thermal atomic layer deposition of iridium on the Ir(111) surface from Ir(EtCp)(chd) followed by O3 (doses: 10 Pa for 2 s then 100 Pa for 10 s, with 5 s purges, chd: 1,3-cyclohexadiene) was studied in a mean-field microkinetic model on optB88-vdW//rev-vdW-DF2 (worse than guessing on published processes) (remark: this model missed its lab check; the model has no sink for the precursor's carbon, so any that stays limits growth; saturation is unsure, as dense layers rebuild the surface; no growth of Ir; that may be false, as this functional puts deposition too far uphill; the outcome rests on a by-product's vapour pressure, which is very unsure), where its net Ir growth per cycle (400 °C) equals -0.060 atoms/nm².
Within ωB97M-V//ωB97X-D3(BJ), the gas-phase dissociation InF3(OMe2)⁺ (in loosely held pieces) → InF2(OMe2) + F⁺ (remark: not checked against measurements) is found to have a dissociation energy at 0 K of 11.74 eV.
Within PW6B95-D3(BJ)//ωB97X-D3(BJ), an intermediate formed when ZrF4 undergoes gas-phase ligand exchange with AlH(CH3)2 to yield ZrHF3 and Al(CH3)2F (on the singlet surface, new bonds made with the old ones still present) (remark: not checked against measurements) is found to have an enthalpy at 298 K relative to the separated reactants of -118.3 kJ/mol.
Within B3LYP-D4/C-PCM, Si(GeH3)(SiH3)(OH)-H in water (reactant state, dash marks the bond to be attacked) is found to have a Si-H distance (bond to the leaving group) of 1.485 Å.
Within ωB97M-V//ωB97X-D3(BJ), gaseous GaF3 (name: gallium trifluoride) (remark: unsure, as CCSD(T) disagrees) is found to have a vertical ionization energy of 14.93 eV.
Within r²SCAN, an O atom (bonded to 1 Ga and 2 Zn; 3.21 Å from the defect) at an O vacancy (charge 0; the missing O was bonded to 2 Ga and 1 Zn; nearest metals Ga at 1.6 Å, Ga at 1.7 Å, Zn at 2.6 Å, Ga at 3.3 Å and Zn at 3.5 Å) in a-InGaZnO4 (low density, 5.24 g/cc) (remark: not checked against measurements; a learned potential made the glass; with the core hole its sign may differ) is found to have an initial-state O 1s binding-energy shift (relative to its element's mean in the defect-free film) of -0.15 eV and an initial-state O 1s binding-energy shift (relative to the same atom without the defect) of -0.20 eV.
Tetrakis(dimethylamido)hafnium adsorbed on a full inhibitor layer of tris(dimethylamino)(methyl)silane (bound by SiMe(NMe2)3 + H* → SiC5H15N2* + C2H7N; 1.4 per nm²) on a-SiO2 (4.1 OH/nm²) (1.45 nm² surface unit cell) was studied in transition-state theory on r2SCAN+rVV10 (remark: not checked against measurements; one patch of a glass that a learned potential made; the slab has a lower form; with estimated vibrations), where its Arrhenius activation energy of molecular desorption (250 °C) equals 0.84 eV, its log10 of the prefactor of molecular desorption in s⁻¹ (250 °C) equals 19.1, its log10 of the rate constant of molecular desorption in s⁻¹ (150 °C) equals 9.1, its log10 of the rate constant of molecular desorption in s⁻¹ (250 °C) equals 11.0 and its log10 of the rate constant of molecular desorption in s⁻¹ (350 °C) equals 12.3.
Within DD-RSH-CAM, B on N's site in InAl7N8 (space group Cm) (an ordered alloy, on the 2a site with 4 Al neighbours at a mean 1.94 Å) is found to have a distance from the B atom to its nearest neighbour, Al (charge -1) of 2.04 Å, a displacement of the B atom from the lattice site (charge -1) of 0.03 Å, a distance from the B atom to its nearest neighbour, Al (charge -2) of 2.00 Å and a displacement of the B atom from the lattice site (charge -2) of 0.06 Å.
The etch step F2(g) → F (on a further Si) + F (on its neighbour Si), with the surface's Si-Si and Ge-Si parted (the first reaction of F2 near the Ge-Si back bond of (*Si)2(*SiH)GeH) on Si0.5Ge0.5(100)(2×1) with one H per dimer atom (initial first coordination shell of one Si: Si at 2.36, 2.36, 2.39 Å and Ge at 2.41 Å, in-plane cell area 1.22 nm²) was studied in r2SCAN+rVV10 (remark: this method missed its lab check on barriers; another bond may react more easily; no saddle was found; one random arrangement of the alloy), where its activation barrier (from the start of the path) equals 0.00 eV.
Within CCSD(T)//ωB97X-D3(BJ), the SH⁻ + As(SH)2 fragmentation channel in DEA to gaseous As(SH)3 (remark: not checked against measurements) is found to have a thermochemical threshold energy at 0 K of 0.18 eV.
Within one-shot HSE06 on r2SCAN+rVV10 orbitals and geometries, an isolated Al2O3(100) slab of 6 cation layers built from the θ phase (C2/m) (orientation referred to a 11.8 Å × 2.9 Å × 5.6 Å cell, 2×1 periodic cell, after adsorption of 2 NH3 per 33 Å² on each face) (remark: not checked against measurements; some molecules are loosely bound and turn easily; sensitive to the arrangement of H) is found to have a change in ionisation energy from the bare film (from the bulk band edge, mean of both faces) of -2.07 eV.
Within rev-vdW-DF2, the SiCl3CH3/Ru(0001) adsorption system is found to have a shortest bond from adsorbate Cl to surface Ru of 2.63 Å, a C-H bond length within the adsorbate of 1.10 Å, a C-Si bond length within the adsorbate of 1.84 Å and a longest Si-Cl bond length within the adsorbate of 2.09 Å.
Within GGA-PBEsol, the antipolar Pbca phase of HfO2 with Sr substituted on 9.38% of the cation sites and 4.69% of the O sites vacant for charge compensation (zero external stress, random alloy modelled by one Hf29Sr3O61 SQS) (remark: not checked against measurements) is found to have a shortest edge of the pseudocubic cell of 5.027 Å, a middle edge of the pseudocubic cell of 5.134 Å and a longest edge of the pseudocubic cell of 5.256 Å.
Within r2SCAN+rVV10//rev-vdW-DF2, the SiO/Mo(321) adsorption system (remark: the same calculation in rev-vdW-DF2 missed its lab check on binding energies) is found to have a harmonic free energy of adsorption at 10 Pa (200 °C) of -3.85 eV, a harmonic free energy of adsorption at 10 Pa (300 °C) of -3.60 eV and a harmonic free energy of adsorption at 10 Pa (400 °C) of -3.35 eV.
Within HSE06, the C_O defect in m-hafnium oxide (+1 charge state, spin-1/2, at the O site with 3 Hf neighbors at an average distance of 2.08 Å, near-C1 symmetry) is found to have a net spin on all the C atoms of 0.72 electrons, a net spin on all the Hf atoms of 0.07 electrons and a net spin on all the O atoms of 0.21 electrons.
Within ωB97M(2)//PBE0-D3(BJ), the gas-phase reaction Ti(CH3CH(CH3)O)4 → Ti(CH3CH(CH3)O)3 + CH3CH(CH3)O (remark: not checked against measurements) is found to have a reaction enthalpy at 298 K of 409.8 kJ/mol.